Simulation summary

## Σ27(115) grain boundary in Cu with one vacancy at the loose site and one at the tight site
PET-MAD (a learned potential) results
mean segregation energy ΔE$_{seg}$ per point defect: -1.18 eV
excess volume: 0.169 Å

## O$_{2}$ on Au(111) with no preadsorbed species
BEEF-vdW (Quantum ESPRESSO) results
activation energy for O$_{2}$ dissociation: 1.4 eV
E$_{ads}$(O$_{2}$, dissociative): -0.0279 eV
surface work function φ prior to O$_{2}$ adsorption: 5.50 eV

## O$_{ads}$ on Ru(0001) covered with one monolayer of Pd (strain = +3%)
the mean of r2SCAN and BEEF-vdW results
E$_{ad}$ of O at 1/4 ML coverage: -0.826 eV
energy of adsorption of additional oxygen from 1/4 up to 1/2 monolayer coverage: -0.377 eV
O adsorption energy (θ = 1/2 → 1 ML): 0.831 eV
adsorbate-induced work function change at 1/4 ML: 0.92 eV
ν(O–surface) at 1/4 ML coverage: 426 cm-1
surface–subsurface layer swap energy with adsorbed O: -0.032 eV per atom

## boron interstitial at site 2 (1 Ti and 2 Si neighbours) in an amorphous Ti$_{0.50}$Si$_{0.50}$ contact layer on silicon (sample 4)
r2SCAN (VASP, relaxed) results
segregation energy E$_{seg}$ from the bulk: -0.775 eV
ΔΦ$_{Bn}$: 0.235 eV
volume change on adding the dopant: 15.2 Å3

## Al dopant occupying Si site 2 in plane 1 of an amorphous Ti$_{0.33}$Si$_{0.67}$ contact to Si (1 Ti and 4 Si nearest neighbors, sample 3)
PET-MAD (a learned potential, unrelaxed) results
segregation energy E$_{seg}$ from the bulk: -0.438 eV

## Σ13(320) boundary of Cu with S segregated to both interstitial position 1 and the spacious substitutional site
r²SCAN results
mean segregation energy ΔE$_{seg}$ per point defect: -1.10 eV
excess volume: 1.84 Å

## O* on strained Mo(110) (ε = +9%)
r2SCAN (our DFT code) results
E$_{ad}$ of O at 1/4 ML coverage: -4.17 eV
energy of adsorption of additional oxygen from 1/4 up to 1/2 monolayer coverage: -4.06 eV
O adsorption energy (θ = 1/2 → 1 ML): -3.58 eV
ν(O–surface) at 1/4 ML coverage: 459 cm-1

## a Σ19(331) grain boundary in Co with F for its roomy atom
r²SCAN results
mean segregation energy ΔE$_{seg}$ per point defect: -2.34 eV
grain boundary energy: -1.44 J m-2
excess volume: 0.925 Å
GB resistance-area product (RA): 1.528 fΩ m²